DFT results

1. LiVRuSi in F-43m, No. 216, on the lattice of LiTaRuSi: HSE06 theoretical minimum direct band gap 1.447 eV
2. MgCd6Te7 in R3m, No. 160: B1WC theoretical minimum direct band gap 1.571 eV
3. Ag2SnSSe2 in Cmc2_1, No. 36: revTPSS (remark: doubtful: the gap is so narrow that the bands may be crossed or inverted) theoretical minimum direct band gap 0.175 eV
4. ordered In0.25Al0.75N in Pm, No. 6, +2% biaxial strain in the (001) plane: rev-vdW-DF2 theoretical minimum direct band gap 2.046 eV
5. ZnAl2SiN4 in I-42m, No. 121: HSE06 theoretical minimum direct band gap 4.781 eV
6. KMgIrCl6 in P312, No. 149, on the lattice of RbMgIrCl6: DD-r²SCANH theoretical minimum direct band gap 5.739 eV, median optical transition energy E_med 12.68 eV
7. La2S2Se in R-3m, No. 166: HSE06+D3(BJ) theoretical minimum direct band gap 3.662 eV
8. Ba4HgPb2 in R-3m, No. 166: MS2 theoretical minimum direct band gap 0.400 eV
9. RbKNb2O6 in Amm2: HSE06 theoretical minimum direct band gap 4.200 eV
10. CdS in P3121: WC theoretical minimum direct band gap 0.925 eV; vs measured: CdS (hexagonal, P63mc): band gap 2.42 eV
11. ordered GaI0.5Br0.5 in C2/m, No. 12, -1.6% biaxial strain in the (001) plane: rev-vdW-DF2 theoretical minimum direct band gap 0.483 eV
12. SiSe2 in P-3m1: LDA theoretical minimum direct band gap 1.077 eV